Simulation summary

## titanium(III) nitride in Fm-3m, no. 225, A step, running along a close-packed direction and exposing a square microfacet, on Ti-terminated (111) terraces, unreconstructed, one layer high
r2SCAN+rVV10 on rescaled PBEsol geometries results
remark: not checked against measurements; a single point with large forces left, so relaxing it would change the energy; run without spin, though a magnetic state lies lower; the unreconstructed terrace may be unstable against steps; not resolved from the numerical error
step-step interaction coefficient A (energy per unit length A/w², terrace width w): -250 meV Å

## HfSiO4 in I41/amd, B on Si's site next to Si on Hf's site, charge 0, spin 1/2, about C1 symmetry
HSE06 results
remark: a lower, rearranged state exists
total spin population on the B atoms: 0.00 electrons
total spin population on the Hf atoms: -0.01 electrons
total spin population on the O atoms: 1.01 electrons
total spin population on the Si atoms: 0.00 electrons

## dimerized Si(100)-(2×1) with one terminal Si-H bond per dimer atom, etch step (*Si)2SiBr2 + Br2(g) → (*Si)SiBr3 + *SiBr (Br2 breaking the Si-Si back bond; once the site has reacted with 1 HBr), 1.18 nm² cell
r2SCAN+rVV10 results
remark: its k-points omit Γ, so the gap may be too wide
slab valence band maximum (VBM) including surface states, relative to vacuum, before reaction: -5.41 eV
vacuum-aligned LUMO level of the starting slab: -3.68 eV
highest occupied eigenvalue of the reacted slab, referenced to the vacuum level, with no gas-phase products present: -5.68 eV
E_LUMO − E_vac of the slab (after the step, any gaseous product desorbed): -3.94 eV

## V_Ga near the interface of pseudomorphic Al0.5Ga0.5N on GaN(0001), 1.6 Å into the GaN from interface 2, the N face, (000-1), of GaN against Al0.5Ga0.5N, at a site bonded to 4 N
r2SCAN results
remark: one site in one model; the defect moves or rebonds away from this site; not converged with the cell's size; a broken-symmetry spin state; the same calculation in HSE06 missed its lab check
effective correlation energy U for defect charge q = +2: -0.57 eV

## H3PO4-facilitated splitting of the Si–N linkage of Si(NH2)3-NHSiH3 (a molecular model of silicon nitride) by water in aqueous media, 3 further explicit waters, etchant at 1 mol/L, associative path
ωB97M-V/C-PCM//B3LYP-D4 results
remark: this method missed its lab check
G(TS4) − G(separated reactants) for H transfer at 25 °C: -7.4 kJ mol⁻¹
ΔG of adduct intermediate IM4 with respect to the separate reactants at 25 °C: -28.9 kJ mol⁻¹
G(TS5, Si–N cleavage) − G(separated reactants) at 25 °C: -17.3 kJ mol⁻¹

## a-GaZnO (Ga:Zn = 2:1), Zn atom (with a share of the trapped electrons; neighbours O at 1.91, 2.00 and 2.35 Å; nearest metal Zn at 2.31 Å; 2.58 Å from the defect) at interstitial H (charge -1; as a hydroxyl; nearest metals Ga at 2.5 Å, Zn at 2.5 Å, Zn at 2.5 Å, Zn at 2.6 Å and Ga at 2.7 Å)
r2SCAN results
remark: such values missed their lab check; a learned potential made the glass; metals trap two of the electrons; includes a lasting rearrangement of the glass
⁶⁷Zn quadrupolar coupling constant C_Q: 31.7 MHz
quadrupolar asymmetry: 0.74

## amorphous In-Ga-Zn oxide (In:Ga:Zn = 1:4:1), O atom (bonded to 3 Ga and 1 Zn; 2.94 Å from the defect) at an O vacancy holding one H (charge +1; as H on metal; the missing O was bonded to 1 In and 3 Ga; nearest metals Ga at 1.9 Å, Ga at 2.1 Å, Ga at 2.5 Å, In at 2.5 Å and Ga at 3.2 Å)
LAK on r2SCAN geometries results
remark: such values missed their lab check; a learned potential made the glass
C_Q(¹⁷O): 3.02 MHz

## product complex of the gas-phase protolysis Ta((CH3)3CN)(N(CH3)2)3 + HI → Ta((CH3)3CN)(N(CH3)2)2I + HN(CH3)2, singlet
PBE0-D3(BJ)//ωB97X-D3(BJ) results
remark: not checked against measurements
enthalpy at 298 K with respect to the infinitely separated reactants: -152.5 kJ mol⁻¹

## orthorhombic (Pca2_1) Hf0.5Zr0.5O2(001) ferroelectric capacitor with O-terminated IrO2(100) electrodes at zero bias, 8 cation planes thick, ordered alloy, rutile IrO2 strained to fit the film, abrupt single-domain model, polarization counted from cubic fluorite, with 1/2 O added and 1/2 H added for each outermost cation at its top interface
TASK on r2SCAN+rVV10 geometries results
remark: not checked against measurements; sensitive to spin; such voltages were far off in lab checks, mostly with the wrong sign
built-in voltage Vbi (top minus bottom electron barrier, D = 0): 1.63 V

## amorphous In-Ga oxide (In:Ga = 2:1), O atom (bonded to 2 In and 2 Ga; 3.12 Å from the defect) at an O vacancy (charge 0; the missing O was bonded to 2 In and 2 Ga; nearest metals In at 1.7 Å, Ga at 1.7 Å, In at 2.1 Å, Ga at 2.9 Å and Ga at 3.6 Å)
HSE06 on r2SCAN geometries results
remark: such values missed their lab check; a learned potential made the glass; includes a lasting rearrangement of the glass
C_Q(¹⁷O): 1.78 MHz

## hydroxylated (101) face of α-cristobalite SiO2 with 4.9 OH nm⁻² present as single silanols, band of the Hf-N stretch of N bonded to two C and Hf (mixed with the rock of CH3 bonded to N; symmetric N-C stretch of CH3 bonded to N; one mode per cell) at the reacting site after the step O-H* + HfCp(NMe2)3 → O-Hf(NMe2)3* + CpH, 1.6 nm² cell
rev-vdW-DF2 results
remark: the product may have lower forms
mean length of the bonds involved in the stretch: 2.030 angstrom

## gallium diffusion along the CSL heterointerface of Cu(111) and N-terminated TaN(0001) in the WC structure, matched at 4:3 surface cells, rotated by 30°, TaN strained by -0.6% and -0.6%
RPBE results
remark: the same calculation in r2SCAN missed its lab check; an idealized interface
energy of substitutional Ga relative to the lowest-energy Ga configuration there: 0.00 eV
energy of the Ga–vacancy complex on Cu sites above the most stable Ga configuration there: 0.13 eV

## alpha-aluminium oxide in R-3c, no. 167, iridium in an interstitial position (Ir_i), charge -2, spin 1/2, about C1 symmetry, nucleus: Al with 4 O at 1.78 to 1.92 Å and 1 Ir at 2.21 Å, 2.21 Å from the atom with the most spin
HSE06 results
remark: a lower, rearranged state exists; the isotropic part lacks core polarization
²⁷Al isotropic hyperfine coupling constant: -14.9 MHz
²⁷Al anisotropic hyperfine constant b (A∥ = a + 2b): 0.72 MHz

## InSb:B (F-43m, N_B = 4.5×10²⁰ cm⁻³, 3.12% of In sites), periodic array of neutral dopants, at the undoped r2SCAN+rVV10 lattice, no spin-orbit coupling
LAK on r2SCAN geometries results
remark: not checked against measurements
conduction electron group velocity as a fraction of the undoped band's at the filling level for one electron per dopant atom, corrected for folding by the dopant superlattice: 0.97
conduction-band unfolding weight at the nominal Fermi energy for one electron per impurity: 87 %
site-projected CB weight on B (at the filling level for 1 electron/dopant): 4.0 %
host CB weight on the substitution site before doping (at EF for one electron per dopant): 1.6 %

## monoclinic zirconium oxide, arsenic on the oxygen site (AsO), on the 4e site with 3 Zr + 1 O neighbours at a mean 2.21 Å
DD-RSH-CAM results
remark: this method missed its lab check
max. stable charge state q: 7 e

## γ-InSe (R3m) with 2 % of the In atoms substituted by Ge, i.e. 3.4×10²⁰ Ge per cm³, bulk layered crystal, periodic array of neutral dopants, site beside 3 Se and 1 In (in its layer's upper half, along z), at the undoped r2SCAN+rVV10 lattice, site symmetry 3m, no spin-orbit coupling
r2SCAN on r2SCAN+rVV10 geometries results
remark: not checked against measurements; another form is close in energy, and other methods may prefer it; its carriers are neither clearly free nor bound
conduction electron group velocity as a fraction of the undoped band's at the filling level for one electron per dopant atom, corrected for folding by the dopant superlattice: 0.95
conduction-band unfolding weight at the nominal Fermi energy for one electron per impurity: 94 %
site-projected CB weight on Ge (at the filling level for 1 electron/dopant): 1.4 %
host CB weight on the substitution site before doping (at EF for one electron per dopant): 0.8 %

## gas-phase reaction Sb(N(CH3)2)3 + HCOOH → Sb(N(CH3)2)2(HCOO) + HN(CH3)2
ωB97X-D3(BJ) results
distance between the newly bonded Sb and O atoms in the first product: 2.09 angstrom
MBO of the newly formed Sb–O bond in product 1: 0.76
partial atomic charge (Hirshfeld) on Sb in product 1: 0.52 e
newly formed H–N bond distance in product 2: 1.01 angstrom
Mayer bond order of the new H-N bond in the second product: 0.98

## vitreous GeSe2, one HCl molecule, at one cell's lowest site, centred 3.3 Å from the nearest atom of the undisturbed glass, closest contact H to Se 2.26 Å, at rest
r2SCAN+rVV10 results
remark: a learned potential made the glass
harmonic wavenumber ν̃ of the highest-frequency guest mode in a rigid glass matrix: 2320 cm^-1
2nd highest harmonic normal-mode frequency of the gas species with the glass network fixed: 490 cm^-1
3rd highest harmonic frequency of the guest (host atoms fixed): 470 cm^-1
harmonic wavenumber ν̃ of the 4th highest guest mode in a rigid glass matrix: 100 cm^-1
harmonic wavenumber ν̃ of the 5th highest guest mode in a rigid glass matrix: 70 cm^-1
harmonic wavenumber ν̃ of the 6th highest guest mode in a rigid glass matrix: 50 cm^-1

## O dangling bond (backed by one Si) with Cl in place of the O near the interface of SiO2 on Si0.75Ge0.25(001) strained to Si, 5.4 Å into the amorphous SiO2 from interface 1
HISS results
remark: one site in one model; shallow levels aren't counted
thermodynamically stable charge state for all Fermi levels in the Si0.75Ge0.25 gap: 0.00 e

## (100)-oriented Si0.5Ge0.5 (2×1 surface reconstruction, termination of 1 Cl/dimer atom), one impact of a neutral 50 eV Ar atom, incident along the normal, aimed at a point 0.1 Å from the highest Si atom, on a line that passes 0.64 Å from Cl 1.9 Å above the top and 0.10 Å from Si at the top, slab at 0 K, depths below the host's highest atom, negative above it
r2SCAN molecular dynamics results
remark: one trajectory, not a mean
net potential-energy increase ΔEp after 0.8 fs: -0.01 eV
net potential-energy increase ΔEp after 5 fs: 0.07 eV
net potential-energy increase ΔEp after 9.2 fs: 1.01 eV
net potential-energy increase ΔEp after 13.5 fs: 6.82 eV
net potential-energy increase ΔEp after 18.5 fs: 20.65 eV
net potential-energy increase ΔEp after 26 fs: 7.42 eV

## first intermediate in the aqueous cleavage of the Ti-O bond of Ti(OH)3-OSi(OH)3 (a cluster model of a silicate of Ti) by HF with H3O⁺, 3 further explicit waters, etchant at 1 mol/L, its parts already together, a path on which the metal first binds the new group; at this point: with the bond whole and a new group other than water on the metal
B3LYP-D4/C-PCM results
new bond–leaving group bond angle: 101 deg

## amorphous oxide with a metal composition of In:Ga:Zn = 2:3:1, O atom (bonded to 1 In, 1 Ga and 1 Zn at 1.85 to 2.11 Å), defect-free, quenched sample 7
LAK on r2SCAN geometries results
remark: such values missed their lab check; a learned potential made the glass
C_Q(¹⁷O): 3.66 MHz

## Ti2AlN in P63/mmc, interstitial B, under 1 bar each of B2H6 and H2, if no compound forms
PBEsol on rescaled r2SCAN geometries results
remark: not checked against measurements
log10 of the boron solubility (atoms per host atom) at 100 °C: -6.6

## 4-atom Zn nanocluster on adsorbate-free beta-Si3N4(0001), unreacted with the surface
HSE06+D3(BJ)//r2SCAN+rVV10 results
remark: the same calculation in r2SCAN+rVV10 missed its lab check; the surface is metastable, as it has a lower form
energy difference between heaped or upright and flat-lying structures (former minus latter): 0.31 eV